EAM (force field) gives CoPt2Cu (I-4m2) a G_Hill of 58.61 GPa, a modulus of elasticity (Hill average) of 161.5 GPa, an elastic modulus C11 of 265.7 GPa, an elastic modulus C12 of 197.0 GPa, an elastic modulus C13 of 199.0 GPa and an elastic modulus C33 of 257.8 GPa.

optB86b-vdW predicts that WRu3O8 (P2/m) (under biaxial strain of +4.5% in the (001) plane) has a calculated Eg of 0.00 eV.

SCAN predicts that AgH2OCl (Cmcm) (remark: doubtful: it includes the strain energy of another functional's geometry) has a ΔHf of -0.82 eV/atom.

DFT-r2SCAN gives silica (I4/mmm) (under biaxial strain of +1.5% in the (001) plane) a calculated Eg of 5.97 eV. Experimentally, unstrained SiO2 (quartz, P3121) has a band gap of 9.0 eV (approximate).